DFT results

## (-111) facet of monoclinic HfO2 bearing 2.3 terminal and 2.3 bridging hydroxyl (OH) groups per square nanometer, reaction Ru(tmm)(CO)3 → RuC7H6O3* (in which the surface's O-H bond parts; Ru(tmm)(CO)3 = tricarbonyl(trimethylenemethane)ruthenium) at a full inhibitor layer of (dimethylamino)trimethylsilane (bound by SiMe3(NMe2) + H* → SiC3H9* + C2H7N; 3.1 per nm²), less one molecule per cell,, 10 Pa gas pressure, 1.31 nm² cell
transition-state theory on HSE06-D3(BJ)//r2SCAN+rVV10 results
remark: not checked against measurements; the product can fall back, so it assumes a further step that takes 1 s; the reference layer relaxed to a lower form; with estimated vibrations
log10 of the net rate per site in s⁻¹ at 150 °C, ignoring competing reactions: -8.9
log10 of the net rate per site in s⁻¹ at 250 °C, ignoring competing reactions: -10.1
log10 of the net rate per site in s⁻¹ at 350 °C, ignoring competing reactions: -10.9